DFT results

At the r2SCAN+rVV10 level, an unsupported 8-cation-layer ZrO2 (100) slab cleaved from the tetragonal P42/nmc phase (indexed on a 3.6 × 3.6 × 5.2 Å cell, with 2 H2O taken up on each face per 37 Å² cell) (remark: not checked against measurements) shows a distance between cation planes 1 and 2, counting inward from the surface (average of top and bottom faces) of 1.502 Å, a distance between cation planes 2 and 3, counting inward from the surface (average of top and bottom faces) of 2.012 Å, a distance between cation planes 3 and 4, counting inward from the surface (average of top and bottom faces) of 1.680 Å and a distance between cation planes 4 and 5, counting inward from the surface (average of top and bottom faces) of 1.905 Å.
According to r2SCAN+rVV10, an isolated HfO2(111) slab of 5 cation planes built from the cubic P-43m phase (at -6% biaxial strain, bare, held to its symmetry) (remark: not checked against measurements; keeps its phase only while its symmetry is held) has an interlayer spacing between cation layers 1 and 2 (numbered from the positively polarized surface) of 3.162 Å, an interlayer spacing between cation layers 2 and 3 (numbered from the positively polarized surface) of 3.247 Å, an interlayer spacing between cation layers 3 and 4 (numbered from the positively polarized surface) of 3.242 Å and an interlayer spacing between cation layers 4 and 5 (numbered from the positively polarized surface) of 3.238 Å.
At the r2SCAN+rVV10 level, an unsupported 8-cation-layer Hf0.5Zr0.5O2 (101) slab cleaved from the tetragonal P42/nmc phase (indexed on a 3.6 × 3.6 × 5.2 Å cell, Hf and Zr in alternate planes, with 4 H2O taken up on each face per 45 Å² cell) (remark: not checked against measurements) shows a distance between cation planes 1 and 2, counting inward from the surface (average of top and bottom faces) of 2.975 Å, a distance between cation planes 2 and 3, counting inward from the surface (average of top and bottom faces) of 2.954 Å, a distance between cation planes 3 and 4, counting inward from the surface (average of top and bottom faces) of 2.948 Å and a distance between cation planes 4 and 5, counting inward from the surface (average of top and bottom faces) of 2.947 Å.
At the r2SCAN+rVV10 level, a free-standing (100) nanosheet of β-Ga2O3 (C2/m) containing 8 layers of cations (indexed on a 12.2 × 3.0 × 5.8 Å cell, bare) (remark: not checked against measurements) shows a distance between cation planes 1 and 2, counting inward from the surface (average of top and bottom faces) of 2.967 Å, a distance between cation planes 2 and 3, counting inward from the surface (average of top and bottom faces) of 2.944 Å, a distance between cation planes 3 and 4, counting inward from the surface (average of top and bottom faces) of 2.969 Å and a distance between cation planes 4 and 5, counting inward from the surface (average of top and bottom faces) of 2.960 Å.